DFT results

| compound | space group | case | observed | theory | remark | work function [eV] |
|---|---|---|---|---|---|---|
| marcasite RuP2 (110) surface | - | 7.7 Å thick | - | DFT (PBE) | - | 4.80 |
| PdTiSi2 (100) surface | Pmn21, No. 31 | 3.9 Å thick | - | DFT (PBE) | - | 4.36 |
| PdPtSi2 (001) surface | P21/m, No. 11 | 12.1 Å thick | - | r2SCAN meta-GGA | - | 4.75 |
| HfTaNbC3 | I4mm | (110) surface, 4.5 Å film | - | rSCAN | - | 3.26 |
| Sb4AsTe4Br | - | substitutional magnesium impurity at the antimony site (Mg(Sb)) (site 4 of 4) in a sheet, Mg doping level: 25% | - | DFT (PBEsol) | doubtful | 5.25 |
| PbSiN2 | P3m1, No. 156 | nanosheet, 3L | - | PBE+D3(BJ) | doubtful | 5.86 |
| WMo | Cmmm | (010) surface, 4.5 Å film | - | DFT (PBE) | - | 4.52 |
| IrRu (10-10) surface | P-3m1, No. 164 | 9.4 Å thick | - | DFT (PBE) | - | 5.01 |
| AlNi | - | (110) thin film, thickness ≈ 12 Å | - | DFT (PBE) | - | 4.76 |
| CuO (101) surface | P42/mmc, No. 131 | 10.0 Å thick | CuO (C2/c): work function 5.34 eV (photoemission) | DFT (PBE) | - | 5.40 |
| Te | - | (001) film, about 10 Å thick, with S for the outermost Te | - | PBE+SOC | - | 6.26 |
| NiFeB2 (010) surface | P21/m, No. 11 | 9.0 Å thick | - | DFT (PBE) | doubtful | 5.21 |
| VSiC2 (11-20) surface | R3m, No. 160 | 6.2 Å thick | - | DFT-LDA | - | 4.65 |
| PtIrSi2 (100) surface | Pmn21, No. 31 | 7.1 Å thick | - | DFT-LDA | - | 5.15 |
| TaZr2C3 (001) surface | I4/mmm, No. 139 | 6.9 Å thick | - | DFT (PBE) | - | 3.40 |
| SnPd | - | (100) thin film, thickness ≈ 9 Å, Si substituted for the outermost Sn | - | PW91 | - | 4.72 |